Sr(HS2)(SH) (P21) by r2SCAN+rVV10 → bulk modulus 32 GPa
magnesium telluride (MgTe) (Fm-3m) by DFT (r2SCAN) → density 4.79 g/cm³, energy above competing phases 72 meV/atom, cohesive energy 2.98 eV/atom [expt.: MgTe (phase not stated): cohesive energy = 571 kJ/mol (heats of formation); MgTe (wurtzite, P63mc): density = 3.86 g/cm³ (calculated (X-ray) density)]
Cd4Se3S (P-43m), Cl on S's site by the study of a defect (r2SCAN, against HSE06's band edges) → defect's formation energy in mid-gap, under the growth that favours it -0.37 eV
S2Se2Ti3 (C2/m) by DFT (r2SCAN) (remark: the magnetic order is undecided) → largest atomic moment 0.67 μB, magnetisation 0.06 T, size of the spin polarisation at Fermi level 35 %
Mg3CdS4 (Pm-3m) by r2SCAN+rVV10 → calculated least direct gap 1.82 eV
ordered In0.25Al0.75N (Cm) by hybrid DFT (HSE06) → calculated band gap 3.51 eV
Cs2PtGe3 (P-62m), (10-10) surface by r2SCAN+rVV10 → surface energy 0.31 J/m2
Mg11V10O21 (magnesium vanadium oxide) (Cm), (023)-oriented surface by DFT (r2SCAN) (remark: may be polar) → surface energy 1.92 J/m2
intermetallic Cs8ThPt6 (R-3) by r2SCAN+rVV10 → volume 36.7 Å³/atom
AgAsSe2 (P-1) by DFT-PBEsol → calculated least direct gap 0.59 eV [expt.: AgAsSe2 (rocksalt (B1), Fm-3m): band gap = 0.9 eV]
C2CuN4Sm (Pbcn) by DFT (r2SCAN) → density 4.03 g/cm³
ZnNbF6 (zinc niobium fluoride) (R-3) by r2SCANh → calculated least direct gap 1.93 eV, calculated band gap with spin-orbit coupling 1.88 eV, density 4.09 g/cm³, energy above competing phases 0 meV/atom
intermetallic MgRe2Al (P4mm) by DFT-PBEsol → calculated band gap 0.00 eV
As2Mg2SSr2 (R-3m) by r2SCAN+rVV10 → volume 25.5 Å³/atom
AlReO4 (aluminum rhenium oxide) (P21/c) by DFT (r2SCAN) → magnetic moment 0.00 μB/atom
Y4AlO6(AsO4) (Cc) by hybrid DFT (HSE06) → calculated least direct gap 5.46 eV, calculated band gap with spin-orbit coupling 5.44 eV